BaMnWO$_6$ (P312), uniaxial strain ε = -1% along [11-20] by HSE06 => mean atomic volume 14.3 A^3/atom
Na3HgF6 (R3), at 8 GPa by PET-MAD-S 1.6 (machine-learned potential) => lowest zone-centre optic mode frequency (negative when imaginary) 110.2 1/cm
TiTeH2 (R-3m) by optB88-vdW => mean atomic volume 13.1 A^3/atom
Ga3Al5 (Cmmm) by LDA => computed E$_g$ 0.00 eV
Cs$_4$AuHCl$_2$ (P2/m) by GGA-PBEsol => lowest zone-centre optic mode frequency (negative when imaginary) 23.87 1/cm
NiPt$_4$Al$_5$ (P4/mmm) by LAK => density of states N(E) averaged over approximately E$_F$ ± 0.2 eV 0.343 states/eV per atom
SrSnF$_6$ (P312) by r²SCAN => formation energy from the elements -3.32 eV atom⁻¹
Pt$_4$Ge (Cmmm) by BEEF-vdW => mean atomic volume 16.8 A^3/atom